Calculated properties

[DFT (PBEsol)] Ga grain boundary diffusion along the Σ9 (221)[1-10] symmetric tilt boundary in fcc Au (remark: the same calculation in r2SCAN missed its lab check): migration barrier of the pair of substitutional Ga and a vacancy on Au sites (along [1-10]) = 0.29 eV, migration barrier of the pair of substitutional Ga and a vacancy on Au sites (along [11-4]) = 0.47 eV, migration barrier of the Ga interstitial or interstitialcy (along [1-10]) = 0.45 eV, migration barrier of the Ga interstitial or interstitialcy (along [11-4]) = 1.13 eV